- V3WGa2C2 [P3m1]: HSE density of states within about 0.2 eV of the Fermi energy 0.397 states/eV per atom
- CaPb4Se4S [I4/m]: GGA-PBEsol (remark: doubtful) one-third of the trace of the high-frequency dielectric tensor 15.96, long-wavelength refractive index n∞ averaged over polarisation directions 3.995
- GaSb2BP4 [Pm]: rev-vdW-DF2 (remark: doubtful: it includes the strain energy of another functional's geometry) formation energy 0.0 eV atom⁻¹
- CsLiHgS2 [I-4m2]: r²SCAN calculated band-gap energy 1.7 eV
- SrAl2O4 [Pnma]: r²SCAN (remark: without LO-TO splitting) highest optical phonon frequency at Γ 775 cm-1
- Zr2TiMo3N6 [P312]: HSE density of states within about 0.4 eV of the Fermi energy 0.244 states/eV per atom
- MgS2 [Pa-3], +2% (001) biaxial strain, out-of-plane dimension fixed: GW (G0W0 from r2SCAN) calculated band-gap energy 4.3 eV
- CaCdAl8O14 [C2], uniaxial strain ε = +0.75% along [010]: GGA-PBEsol calculated smallest direct gap 3.463 eV